Simulation summary

otherwise clean Si(001)-2×1 with one P atom substituted at the nearest equivalent top-layer site that is not bonded to the site, reaction BH2* → BH* + H* (decomposition of an adsorbed fragment; the group's H moves to a surface Si atom that is three or more bonds from its site, and its B atom bonds to a surface Si atom that is two bonds from its site) at the two atoms of one dimer (Si-BH2 and Si-H), 2.36 nm² supercell by r2SCAN+rVV10 (remark: a bare dimer is flat rather than buckled in some state; its electronic state is in doubt; the surface rearranged as it relaxed) => d(H–Si) at the TS (bond formed) 1.67 angstrom, d(B–Si) at the TS (bond formed) 3.68 angstrom, d(B–H) at the TS (bond cleaved) 1.88 angstrom, lower-bound estimate of the transition structure's imaginary frequency 1036 cm^-1
transition state of the gas-phase ligand exchange Ni(CH2CHCH2)Cp + BH3 → NiHCp + BH2CH2CHCH2, step 1 of the 2-step singlet mechanism by ωB97X-D3(BJ) => distance between the Ni and C atoms whose bond is broken in the reaction 1.94 angstrom, Mayer bond order of the Ni–C bond broken in the reaction 1.81, distance between the B and H atoms whose bond is broken in the reaction 1.21 angstrom, Mayer bond order of the B–H bond broken in the reaction 0.86, r_Ni–H (bond formed during the reaction) 2.16 angstrom, nickel-hydrogen bond order from Mayer analysis for the bond that the reaction forms 0.11
the gas-phase dissociative electron attachment e⁻ + TiCl3(NH3) → TiCl3⁻ + NH3 by PBE0-D3(BJ)//ωB97X-D3(BJ) (remark: not checked against measurements) => thermochemical threshold E_th(0 K) -0.77 eV
gas-phase dissociation AlMe(hfac) → Al(hfac) + CH3, hfac: hexafluoroacetylacetonato by ωB97M-V//ωB97X-D3(BJ) (remark: not checked against measurements) => ΔE_diss(0 K) 3.00 eV
Zr impurity at the fcc-Cu Σ13(320)[001] STGB, substitutional at a Cu site 2.7 Å from the GB plane, one solute per 0.69 nm² by r²SCAN (remark: this method missed its lab check) => energy change on moving the solute from a substitutional site in bulk Cu to the segregation site -0.90 eV
a-SiO2 with an OH site density of 4.1 sites/nm², reaction [C2H3O2]* + HfCp(NMe2)3 → NMe2* + [C2H3O2]Hf(C5H5)(NMe2)2 (HfCp(NMe2)3 = (cyclopentadienyl)tris(dimethylamido)hafnium) at a full inhibitor layer of acetic acid (bound by AcOH + OH* → C2H3O2* + H2O; 3.4 per nm²), less one molecule per cell,, surface cell area 1.45 nm² by rev-vdW-DF2//r2SCAN+rVV10 (remark: not checked against measurements; one patch of a glass that a learned potential made; the separated products may be too high; the slab has a lower form) => ΔE_r for non-interacting reactants going to non-interacting products -0.37 eV
amorphous-phase Al2O3, θ(F) = 7.2 nm⁻², reaction Al* + 3 F* + 2 Al(CH3)3(g) → Al vacancy + 3 AlF(CH3)2(g) at a top Al atom (originally bonded to 2 O and 2 F), 1.11 nm² supercell by HSE06-D3(BJ)//r2SCAN+rVV10 (remark: r2SCAN+rVV10 missed its lab check on which materials etch; one patch of a glass that a learned potential made; the surface is metastable, as it has a lower form) => energy change of the overall reaction per etched atom 2.67 eV
isolated system of one neutral lithium atom and one neutral titanium atom, spin-polarized (unrestricted), lowest state found by scalar-relativistic r2SCAN => expectation value of the S² operator with the atoms 0.3 Å apart 0.75, expectation value of the S² operator with the atoms 0.35 Å apart 0.75, expectation value of the S² operator with the atoms 0.4 Å apart 0.75, expectation value of the S² operator with the atoms 0.45 Å apart 0.76, expectation value of the S² operator with the atoms 0.5 Å apart 0.76, expectation value of the S² operator with the atoms 0.6 Å apart 0.76